Relaxed structures from a DFT study of interstitial B at the 30° Shockley partial in C (Fd-3m)

They can include metastable forms and reference structures, such as a clean host or a free molecule. Learned potentials proposed many of the starting structures, and made any amorphous part.

The defect in the perfect supercell (BC576, charge -2, net moment 1 μB), relaxed in r2SCAN:
577
Lattice="13.0796 -12.3316 0 13.0796 12.3316 0 0 0 10.0687" pbc="T T T"
C 13.076 -10.796 0
C 14.53 -10.279 0
C 10.171 -8.738 0
C 14.53 -8.738 0
C 11.623 -8.225 0
C 15.983 -8.221 0
C 7.267 -6.679 0
C 11.622 -6.684 0
C 15.978 -6.68 0.001
C 8.718 -6.168 0
C 13.073 -6.17 0
C 17.424 -6.158 0.004
C 8.718 -4.627 0
C 13.068 -4.628 0.001
C 17.371 -4.613 0.027
C 5.816 -4.11 0
C 10.169 -4.114 0
C 14.514 -4.112 0.003
C 18.787 -4.096 0.025
C 5.815 -2.569 0
C 10.17 -2.573 0
C 14.518 -2.57 0.002
C 23.243 -2.598 0.003
C 18.839 -2.535 0.018
C 2.91 -2.055 0
C 7.266 -2.056 -0.001
C 11.621 -2.061 0
C 15.967 -2.052 0.003
C 20.293 -1.964 0.028
C 2.908 -0.514 0
C 7.267 -0.515 -0.001
C 11.625 -0.522 0
C 15.975 -0.51 0.002
C 20.309 -0.458 0.03
C 24.7 -0.525 -0.001
C 4.361 0.002 -0.001
C 8.72 -0.003 -0.001
C 13.077 -0.006 0
C 17.426 0.011 0.003
C 21.784 0.006 0.005
C 4.362 1.544 -0.001
C 8.724 1.536 0
C 13.082 1.534 0
C 17.432 1.549 0.003
C 21.794 1.543 0.002
C 10.182 2.04 0.002
C 14.534 2.052 0.001
C 18.885 2.068 0.004
C 23.248 2.052 0.001
C 10.191 3.572 0.005
C 14.539 3.592 0.001
C 18.89 3.603 0.002
C 11.643 4.094 0.003
C 15.99 4.11 0.001
C 20.344 4.112 0.001
C 11.653 5.632 0.006
C 7.288 5.669 0.001
C 15.994 5.651 0.001
C 8.791 6.091 0.046
C 13.1 6.155 0.004
C 17.445 6.167 0.001
C 13.108 7.697 0.006
C 17.446 7.708 0
C 10.269 8.177 0.049
C 14.55 8.216 0.003
C 14.538 9.759 0.001
C 13.075 12.325 -0.001
C 8.914 7.572 0.125
C 19.617 -4.624 1.232
C 21.099 -4.131 1.229
C 21.069 -2.57 1.234
C 12.349 -10.281 1.258
C 12.35 -8.74 1.259
C 16.713 -8.734 1.258
C 9.444 -8.223 1.259
C 13.802 -8.225 1.259
C 9.444 -6.682 1.259
C 13.799 -6.684 1.26
C 18.166 -6.675 1.256
C 6.541 -6.165 1.259
C 10.896 -6.17 1.259
C 15.249 -6.167 1.261
C 6.542 -4.624 1.258
C 10.893 -4.628 1.259
C 15.233 -4.624 1.27
C 7.992 -4.112 1.258
C 12.343 -4.115 1.26
C 16.671 -4.109 1.272
C 3.637 -2.568 1.259
C 7.992 -2.571 1.258
C 12.345 -2.575 1.259
C 16.687 -2.563 1.267
C 5.089 -2.054 1.258
C 9.444 -2.059 1.258
C 13.796 -2.059 1.26
C 22.522 -2.066 1.254
C 18.137 -2.039 1.267
C 0.727 -0.517 1.259
C 5.088 -0.513 1.258
C 9.446 -0.519 1.258
C 13.801 -0.518 1.26
C 18.148 -0.498 1.268
C 22.519 -0.52 1.257
C 2.18 -0.001 1.258
C 6.54 0 1.258
C 10.9 -0.01 1.259
C 15.253 0 1.26
C 19.6 0.034 1.274
C 23.974 -0.007 1.258
C 2.18 1.541 1.258
C 6.542 1.542 1.258
C 10.905 1.527 1.26
C 15.258 1.54 1.26
C 23.975 1.536 1.259
C 19.607 1.561 1.271
C 12.359 2.044 1.26
C 3.633 2.057 1.258
C 7.996 2.052 1.258
C 16.709 2.059 1.261
C 21.067 2.06 1.262
C 8.002 3.591 1.26
C 12.365 3.583 1.261
C 16.714 3.599 1.26
C 21.07 3.598 1.261
C 5.088 4.115 1.256
C 9.471 4.073 1.277
C 13.816 4.103 1.261
C 18.166 4.115 1.261
C 9.484 5.589 1.286
C 13.823 5.644 1.262
C 18.169 5.655 1.26
C 10.936 6.139 1.274
C 6.546 6.17 1.252
C 15.271 6.163 1.261
C 10.972 7.691 1.288
C 15.274 7.705 1.261
C 12.396 8.209 1.279
C 16.722 8.221 1.26
C 12.361 9.754 1.262
C 13.81 10.273 1.259
C 13.078 -10.794 2.517
C 14.531 -10.278 2.517
C 10.17 -8.739 2.517
C 14.531 -8.737 2.517
C 11.623 -8.226 2.517
C 15.985 -8.222 2.516
C 7.267 -6.679 2.518
C 11.621 -6.684 2.517
C 15.983 -6.68 2.517
C 8.718 -6.167 2.517
C 13.072 -6.17 2.518
C 17.438 -6.165 2.516
C 8.717 -4.626 2.517
C 13.066 -4.629 2.52
C 17.431 -4.623 2.516
C 5.817 -4.11 2.517
C 10.167 -4.115 2.517
C 14.514 -4.114 2.522
C 18.895 -4.111 2.508
C 5.815 -2.568 2.517
C 10.169 -2.574 2.517
C 14.519 -2.571 2.52
C 18.886 -2.568 2.514
C 23.255 -2.579 2.516
C 2.911 -2.055 2.518
C 7.266 -2.056 2.517
C 11.621 -2.062 2.516
C 15.971 -2.054 2.521
C 20.344 -2.062 2.51
C 2.908 -0.514 2.517
C 7.266 -0.515 2.517
C 11.625 -0.524 2.517
C 15.976 -0.512 2.52
C 20.339 -0.511 2.518
C 24.704 -0.52 2.517
C 4.361 0.001 2.517
C 8.72 -0.005 2.517
C 13.077 -0.007 2.517
C 17.429 0.007 2.522
C 21.795 -0.004 2.518
C 4.361 1.543 2.517
C 8.723 1.534 2.518
C 13.082 1.532 2.517
C 17.433 1.548 2.521
C 21.795 1.539 2.518
C 10.182 2.036 2.522
C 5.815 2.056 2.516
C 14.534 2.051 2.518
C 18.886 2.068 2.523
C 23.249 2.051 2.517
C 5.816 3.598 2.516
C 10.188 3.568 2.525
C 14.54 3.592 2.518
C 18.89 3.605 2.521
C 7.273 4.108 2.516
C 11.642 4.092 2.522
C 15.991 4.111 2.518
C 20.345 4.113 2.519
C 11.65 5.634 2.524
C 7.274 5.65 2.515
C 15.996 5.652 2.518
C 8.736 6.148 2.52
C 13.101 6.156 2.523
C 17.446 6.168 2.518
C 8.729 7.699 2.518
C 13.112 7.702 2.526
C 17.448 7.709 2.517
C 10.194 8.21 2.521
C 14.554 8.218 2.523
C 14.541 9.761 2.519
C 11.629 10.268 2.518
C 13.078 12.327 2.517
C 12.35 -10.281 3.776
C 12.35 -8.74 3.776
C 16.713 -8.734 3.775
C 9.444 -8.224 3.776
C 13.803 -8.224 3.776
C 9.444 -6.683 3.776
C 13.801 -6.683 3.775
C 18.168 -6.678 3.775
C 6.541 -6.164 3.776
C 10.894 -6.17 3.776
C 15.254 -6.168 3.775
C 6.542 -4.624 3.776
C 10.891 -4.629 3.775
C 15.249 -4.627 3.775
C 19.622 -4.626 3.775
C 7.992 -4.112 3.776
C 12.34 -4.116 3.775
C 16.707 -4.112 3.775
C 21.084 -4.121 3.776
C 3.639 -2.568 3.776
C 7.992 -2.571 3.776
C 12.344 -2.575 3.775
C 16.704 -2.569 3.776
C 21.072 -2.576 3.777
C 5.089 -2.054 3.776
C 9.443 -2.06 3.775
C 13.795 -2.059 3.775
C 18.161 -2.056 3.776
C 22.526 -2.064 3.777
C 0.727 -0.517 3.776
C 5.088 -0.513 3.776
C 9.446 -0.52 3.775
C 13.8 -0.519 3.775
C 18.16 -0.512 3.776
C 22.523 -0.52 3.777
C 2.18 -0.001 3.776
C 6.54 0 3.775
C 10.901 -0.012 3.775
C 15.252 0 3.776
C 19.615 0 3.777
C 23.976 -0.006 3.776
C 2.18 1.54 3.776
C 6.541 1.541 3.775
C 10.906 1.521 3.775
C 15.258 1.54 3.776
C 19.615 1.546 3.776
C 23.976 1.536 3.776
C 12.359 2.042 3.776
C 3.633 2.056 3.775
C 7.996 2.051 3.775
C 16.709 2.06 3.776
C 21.069 2.055 3.776
C 7.999 3.59 3.775
C 12.366 3.58 3.776
C 16.715 3.6 3.776
C 21.071 3.596 3.776
C 5.088 4.112 3.775
C 9.459 4.093 3.775
C 13.818 4.102 3.776
C 18.166 4.119 3.776
C 9.459 5.637 3.775
C 13.826 5.644 3.776
C 18.17 5.656 3.776
C 6.546 6.165 3.775
C 10.917 6.152 3.776
C 15.274 6.163 3.776
C 10.917 7.698 3.777
C 15.28 7.706 3.776
C 12.373 8.214 3.776
C 16.725 8.222 3.776
C 12.36 9.757 3.776
C 13.811 10.273 3.776
C 13.077 -10.794 5.035
C 14.531 -10.279 5.034
C 10.17 -8.739 5.035
C 14.531 -8.737 5.034
C 11.623 -8.226 5.034
C 15.985 -8.222 5.034
C 7.267 -6.679 5.034
C 11.621 -6.684 5.034
C 15.982 -6.68 5.033
C 8.718 -6.168 5.034
C 13.072 -6.171 5.033
C 17.438 -6.165 5.034
C 8.717 -4.626 5.034
C 13.066 -4.629 5.03
C 17.43 -4.624 5.034
C 5.817 -4.11 5.035
C 10.167 -4.115 5.034
C 14.514 -4.114 5.028
C 18.895 -4.111 5.042
C 5.815 -2.568 5.035
C 10.168 -2.574 5.034
C 14.519 -2.571 5.03
C 18.886 -2.568 5.038
C 23.255 -2.579 5.037
C 2.911 -2.055 5.035
C 7.266 -2.056 5.034
C 11.62 -2.062 5.034
C 15.971 -2.054 5.03
C 20.344 -2.063 5.043
C 2.908 -0.514 5.035
C 7.266 -0.515 5.034
C 11.624 -0.524 5.034
C 15.976 -0.512 5.031
C 20.339 -0.512 5.036
C 24.704 -0.521 5.036
C 4.361 0.001 5.034
C 8.72 -0.005 5.034
C 13.077 -0.007 5.034
C 17.429 0.007 5.03
C 21.795 -0.005 5.036
C 4.361 1.542 5.034
C 8.723 1.534 5.033
C 13.082 1.532 5.034
C 17.433 1.548 5.031
C 21.795 1.539 5.035
C 10.182 2.035 5.028
C 5.815 2.056 5.034
C 14.534 2.051 5.034
C 18.887 2.068 5.03
C 23.249 2.05 5.035
C 5.816 3.598 5.035
C 10.188 3.567 5.026
C 14.54 3.592 5.034
C 18.89 3.604 5.031
C 7.273 4.108 5.034
C 11.642 4.092 5.029
C 15.991 4.111 5.034
C 20.345 4.113 5.034
C 7.274 5.65 5.036
C 11.65 5.634 5.028
C 15.996 5.652 5.034
C 8.736 6.147 5.031
C 13.101 6.156 5.029
C 17.446 6.168 5.035
C 8.729 7.698 5.034
C 13.111 7.701 5.027
C 17.448 7.709 5.035
C 10.193 8.209 5.032
C 14.554 8.218 5.03
C 14.541 9.76 5.034
C 11.629 10.268 5.036
C 13.078 12.327 5.035
C 12.349 -10.282 6.293
C 12.35 -8.74 6.293
C 16.713 -8.734 6.293
C 9.444 -8.223 6.293
C 13.802 -8.225 6.292
C 9.444 -6.682 6.293
C 13.799 -6.684 6.291
C 18.166 -6.675 6.294
C 6.541 -6.165 6.293
C 10.895 -6.17 6.292
C 15.249 -6.167 6.289
C 6.542 -4.624 6.293
C 10.893 -4.628 6.292
C 15.232 -4.624 6.28
C 19.616 -4.625 6.318
C 7.992 -4.112 6.293
C 12.343 -4.115 6.291
C 16.67 -4.109 6.277
C 21.098 -4.133 6.324
C 3.637 -2.569 6.293
C 7.992 -2.571 6.293
C 12.345 -2.574 6.291
C 16.687 -2.563 6.284
C 21.069 -2.572 6.32
C 5.088 -2.054 6.293
C 9.444 -2.059 6.293
C 13.796 -2.059 6.291
C 22.522 -2.067 6.3
C 18.137 -2.039 6.284
C 0.727 -0.518 6.294
C 5.088 -0.513 6.293
C 9.446 -0.519 6.292
C 13.801 -0.518 6.292
C 18.148 -0.498 6.284
C 22.519 -0.521 6.296
C 2.18 -0.001 6.293
C 6.54 0 6.293
C 10.9 -0.009 6.292
C 15.253 0 6.291
C 19.6 0.033 6.279
C 23.974 -0.008 6.295
C 2.179 1.54 6.293
C 6.542 1.541 6.293
C 10.905 1.527 6.29
C 15.258 1.54 6.292
C 23.975 1.535 6.294
C 19.607 1.56 6.282
C 12.359 2.044 6.291
C 3.633 2.056 6.293
C 7.996 2.051 6.292
C 16.71 2.059 6.291
C 21.067 2.06 6.29
C 8.002 3.59 6.29
C 12.365 3.583 6.29
C 16.715 3.599 6.292
C 21.071 3.598 6.292
C 5.088 4.115 6.294
C 9.471 4.072 6.273
C 13.816 4.103 6.291
C 18.166 4.115 6.292
C 9.485 5.587 6.264
C 13.823 5.644 6.29
C 18.169 5.654 6.293
C 10.935 6.138 6.277
C 6.546 6.169 6.298
C 15.272 6.163 6.292
C 10.97 7.69 6.266
C 15.274 7.705 6.291
C 12.395 8.208 6.275
C 16.722 8.221 6.293
C 12.36 9.754 6.291
C 13.81 10.273 6.293
C 8.91 7.566 7.427
C 15.978 -6.68 7.549
C 17.424 -6.158 7.546
C 13.068 -4.628 7.549
C 17.369 -4.613 7.522
C 14.513 -4.112 7.548
C 18.785 -4.096 7.524
C 14.518 -2.57 7.549
C 18.838 -2.535 7.533
C 15.967 -2.052 7.548
C 20.294 -1.965 7.527
C 15.975 -0.51 7.55
C 20.309 -0.458 7.524
C 17.426 0.011 7.549
C 21.784 0.006 7.548
C 17.432 1.549 7.55
C 10.182 2.04 7.549
C 18.885 2.068 7.549
C 10.19 3.572 7.546
C 11.643 4.094 7.548
C 11.653 5.632 7.546
C 7.288 5.668 7.549
C 8.791 6.087 7.503
C 13.1 6.155 7.548
C 13.107 7.697 7.547
C 10.266 8.176 7.505
C 13.076 -10.796 7.552
C 14.53 -10.279 7.552
C 10.17 -8.738 7.552
C 14.53 -8.738 7.551
C 11.623 -8.225 7.551
C 15.982 -8.221 7.551
C 7.267 -6.68 7.552
C 11.622 -6.684 7.551
C 8.718 -6.168 7.551
C 13.073 -6.17 7.55
C 8.718 -4.627 7.551
C 5.816 -4.11 7.552
C 10.169 -4.114 7.551
C 5.815 -2.569 7.552
C 10.169 -2.573 7.551
C 23.241 -2.599 7.551
C 2.91 -2.055 7.552
C 7.266 -2.056 7.551
C 11.621 -2.061 7.551
C 2.908 -0.514 7.552
C 7.267 -0.515 7.551
C 11.625 -0.522 7.551
C 24.699 -0.526 7.553
C 4.361 0.002 7.552
C 8.72 -0.004 7.551
C 13.077 -0.006 7.551
C 4.362 1.544 7.552
C 8.723 1.536 7.551
C 13.082 1.534 7.551
C 21.794 1.543 7.551
C 5.816 2.059 7.552
C 14.534 2.052 7.551
C 23.248 2.052 7.552
C 5.819 3.604 7.552
C 14.539 3.592 7.551
C 18.89 3.603 7.55
C 7.275 4.118 7.553
C 15.99 4.11 7.551
C 20.344 4.112 7.551
C 15.994 5.651 7.551
C 17.445 6.167 7.552
C 17.446 7.708 7.552
C 14.55 8.216 7.55
C 14.538 9.759 7.552
C 11.62 10.262 7.555
C 13.075 12.325 7.553
C 12.348 -10.283 8.81
C 12.349 -8.74 8.81
C 16.713 -8.73 8.809
C 9.444 -8.223 8.81
C 13.802 -8.225 8.81
C 9.444 -6.682 8.81
C 13.8 -6.683 8.809
C 18.165 -6.662 8.809
C 6.541 -6.166 8.81
C 10.896 -6.17 8.81
C 15.25 -6.166 8.809
C 19.628 -6.116 8.809
C 6.542 -4.624 8.81
C 10.894 -4.628 8.81
C 15.235 -4.622 8.809
C 19.408 -4.542 8.807
C 7.993 -4.112 8.81
C 12.344 -4.115 8.81
C 16.672 -4.104 8.809
C 20.522 -3.725 8.807
C 3.637 -2.569 8.81
C 7.992 -2.571 8.81
C 12.345 -2.574 8.81
C 16.686 -2.561 8.81
C 20.921 -2.402 8.814
C 5.088 -2.054 8.81
C 9.444 -2.059 8.81
C 13.796 -2.058 8.81
C 22.479 -2.085 8.812
C 18.13 -2.034 8.81
C 0.725 -0.519 8.81
C 5.088 -0.512 8.81
C 9.446 -0.518 8.81
C 13.801 -0.518 8.81
C 18.145 -0.497 8.81
C 22.506 -0.524 8.811
C 2.179 -0.001 8.81
C 6.541 0.001 8.81
C 10.901 -0.009 8.81
C 15.252 0 8.81
C 19.597 0.03 8.811
C 23.966 -0.01 8.811
C 2.179 1.54 8.81
C 6.542 1.543 8.81
C 10.905 1.529 8.81
C 15.257 1.541 8.81
C 23.972 1.534 8.811
C 19.606 1.557 8.811
C 12.359 2.045 8.81
C 3.634 2.058 8.81
C 7.997 2.054 8.81
C 16.709 2.059 8.81
C 21.066 2.058 8.811
C 8.004 3.595 8.809
C 12.365 3.584 8.81
C 16.714 3.599 8.81
C 21.07 3.597 8.811
C 5.088 4.123 8.809
C 9.472 4.081 8.81
C 13.816 4.103 8.81
C 18.166 4.115 8.811
C 9.492 5.6 8.809
C 13.821 5.644 8.81
C 18.169 5.654 8.811
C 10.937 6.138 8.81
C 15.271 6.162 8.811
C 10.963 7.679 8.811
C 15.273 7.705 8.811
B 8.533 7.836 8.81
C 12.388 8.204 8.811
C 16.721 8.221 8.81
C 12.357 9.75 8.811
C 13.808 10.271 8.811
C 5.816 2.06 10.067
C 5.819 3.604 10.067
C 7.276 4.119 10.065
C 11.621 10.262 10.067
